Calculated properties

[hybrid DFT (HSE06)] In2AlP3 (space group P3m1), Se substituting for P (site 2 of 6), 4.17% Se: calculated widest gap near the Fermi level = 1.524 eV, calculated gap between filled and empty levels = 0.000 eV
[DD-r2SCANH] Ag2O6TeZn2 (space group C2/m, no. 12), Cd incorporated on the Zn sublattice, on 1 of 8 sublattice sites: calculated widest gap near the Fermi level = 2.987 eV, calculated gap between filled and empty levels = 2.987 eV